First-principles data

At the r2SCAN+D3(BJ) level, tetragonal Nb₄SiGe₃Se₄ (space group I-42m) shows an enthalpy of formation of -0.6 eV/atom.
At the WC level, rhombohedral CdZn₄S₃Se₂ (space group R3m) (remark: doubtful: it includes the strain energy of another functional's geometry) shows an enthalpy of formation of -0.7 eV/atom.
According to optB86b-vdW, orthorhombic AgPSe (space group Pnma) (remark: doubtful: it includes the strain energy of another functional's geometry) has an enthalpy of formation of 0.0 eV/atom.
According to r²SCAN, orthorhombic lanthanum yttrium copper germanide LaYCuGe (space group Amm2) has an enthalpy of formation of -0.6 eV/atom.
At the HSE06 level, Ta2CuAs4 (space group P-4m2) (remark: doubtful: it includes the strain energy of another functional's geometry) shows an enthalpy of formation of -0.2 eV/atom.
At the PBEsol level, orthorhombic Ga₃PAsSb (space group C222₁) shows an enthalpy of formation of -0.3 eV/atom.
According to PBEsol, GaAlAsN (space group P3m1) has an enthalpy of formation of -0.3 eV/atom.
At the SevenNet-l3i5 (machine-learned potential) level, triclinic AgCuGa₂SeSTe₂ (space group P1) shows an enthalpy of formation of -0.4 eV/atom.
At the HSE06 level, rhombohedral cesium lanthanum thallium iodide CsLaTl₂I₆ (space group R3) shows an enthalpy of formation of -1.4 eV/atom.
According to rev-vdW-DF2, triclinic K₂Sn₂Se₅S (space group P1) (remark: doubtful: it includes the strain energy of another functional's geometry) has an enthalpy of formation of -0.6 eV/atom.
According to HSE06, Ag2SiS2Te (space group Imm2) (remark: doubtful: it includes the strain energy of another functional's geometry) has an enthalpy of formation of -0.4 eV/atom.
At the PET-OMat-S (machine-learned potential) level, monoclinic barium strontium calcium selenide BaSr₂CaSe₄ (space group P2/m) shows an enthalpy of formation of -2.0 eV/atom.